Crystal & Symmetry & Theory & Debye temperature from elastic constants [K] \\
\hline
Cd2Mg2S3Te & Pm & PET-MAD-S 1.6 (machine-learned potential) & 231.3 \\
Zn5HgS6 & Pm & Stillinger-Weber (force field) & 282.9 \\
SnSi2Ge3 & Imm2 & PET-OMAD-S (machine-learned potential) & 314.3 \\
Hf3Nb5C8 & Amm2 & PET-MAD-S 1.6 (machine-learned potential) & 627.1 \\
Cs3Rb5O4 & Cm & SevenNet-l3i5+D3(BJ) (machine-learned potential) & 105.0 \\
SnGeSi4 & Imm2 & GGA-PBEsol & 428.6 \\
InSc2AlO6 & Cm & MACE-MPA-0 (machine-learned potential) & 478.2 \\
Cd3Al2SnO8 & Cm & MACE-MPA-0 (machine-learned potential) & 375.9 \\